Simulation summary

crystal & space group & theory & result \\
\hline
Y5Mg24 & I-43m & DFT (r2SCAN) & shear modulus 22.5 GPa; Young's modulus 57.1 GPa; Poisson ratio 0.27; density 2.39 g/cm³; hydrostatic bulk modulus 41.5 GPa; universal anisotropy index 0.45 \\
C17H20F2N4O3S & P1, No. 1 & r2SCAN with spin–orbit coupling & valence spin splitting 0.00 meV; conduction spin splitting 0.00 meV \\
molybdenum iron boride Mo3FeB3 & Cmcm, No. 63 & DFT (r2SCAN) & site moments (Fe) 1.74 μB \\
In2VF4 & Pbam & hybrid DFT (HSE06) & calculated least direct gap 0.27 eV \\
Ag2ZnSnTe4 & I-4 & r2SCAN+rVV10 & gap slope with pressure 42.2 meV/GPa; calculated gap slope with log volume -1.97 eV; calculated least direct gap slope with log volume -1.97 eV; hydrostatic bulk modulus 46.7 GPa \\
intermetallic IrAuZn2 & P4/mmm, No. 123 & DFT (r2SCAN) & states at the Fermi level 0.23 per eV per atom \\
calcium nickel cobalt oxide Ca2NiCoO6 & I4/m, No. 87 & r2SCAN+U & absorption of a small sphere in water (400 to 700 nm) 33 μm²/μm³; absorption of a small sphere in water (700 to 1350 nm) 9.8 μm²/μm³ \\
SrCu2Ag & R3m & DFT (r2SCAN) & states at the Fermi level 0.36 per eV per atom \\